DFT results

Formula & Symmetry & Method & Remark & Magnetization M [μ_B/atom] \\
\hline
Ti$_2$SnB$_2$ & P$\bar{6}$m2, hexagonal & PBE & - & 0.00 \\
cubic LaOF & F$\bar{4}$3m, cubic & r2SCAN & - & 0.00 \\
Ho$_3$InO$_6$ & R3, rhombohedral & optB86b-vdW & 4f moments left out & 0.00 \\
WI$_3$ & P6$_3$/mcm, hexagonal & r2SCAN+U & - & 0.00 \\
Cs3TaS4 & I-43m & r2SCAN+rVV10 & - & 0.00 \\
BaLaCrO$_4$ & I4mm, tetragonal & r2SCAN+U & - & 0.00 \\
LiTl$_2$GaF$_6$ & Fm$\bar{3}$m, cubic & HSE06 & - & 0.00 \\
WF$_4$ & Fmmm, orthorhombic & r2SCAN+U+rVV10 & - & 0.00 \\
Co$_2$V$_2$O$_7$ & C2/m, monoclinic & r2SCAN+U & - & 0.00 \\
SiH3I & Cmc21 & r2SCAN+D4 & - & 0.00 \\
GeAsTe & R-3m & r2SCAN+D4 & - & 0.00 \\
TiGeO$_3$ & C2/m, monoclinic & PBE & - & 0.00 \\
Sr8Cu4Mn3O20 & P4/mmm & r2SCAN+rVV10 & the magnetic order is undecided & 0.37 \\
Cs$_2$CuVCl$_6$ & P$\bar{3}$m1, trigonal & r2SCAN+U+rVV10 & the magnetic order is undecided & 0.20 \\
CrRhO2(OH)2 & Pmc21 & r2SCAN+U+rVV10 & - & 0.00 \\
Pb(OH)$_2$ & Pna2$_1$, orthorhombic & r2SCAN+rVV10 & - & 0.00 \\
LiYB4 & Cmmm & PBE & - & 0.00 \\
Pb2FeOsO6 & I4/m & r2SCAN+U & - & 0.00 \\
KPd2InTe4 & I-42m & r2SCAN & - & 0.00 \\
WIrAl$_2$ & P4/nmm, tetragonal & r2SCAN & - & 0.00 \\
cubic CaZrF6 & Fm-3m & PBE0 & - & 0.00 \\
NiO2 & R-3m & r2SCAN+rVV10 & - & 0.00 \\
BaAl$_2$Si$_4$ & Cmc2$_1$, orthorhombic & r2SCAN+D3 & - & 0.00 \\
AuI & P4$_2$/ncm, tetragonal & HSE06 & - & 0.00 \\
Eu$_4$IrPt$_3$ & Pmm2, orthorhombic & r2SCAN & - & 3.35 \\
BaZnSn & P4/nmm, tetragonal & r2SCAN & - & 0.00 \\
CaIn$_2$S$_4$ & P3m1, trigonal & r2SCAN & - & 0.00 \\
Ba$_2$CoTeO$_6$ & Fm$\bar{3}$m, cubic & r2SCAN+U & - & 0.00 \\
Cs$_2$CuAuO$_2$ & Fmmm, orthorhombic & r2SCAN & - & 0.00 \\
YCu4Sn & F-43m & r2SCAN & - & 0.00 \\
KSr2ClF4 & P4mm & r2SCAN & - & 0.00 \\
Cs$_2$Ca$_8$Pb$_3$Bi$_2$ & I4/mmm, tetragonal & PBE & - & 0.00 \\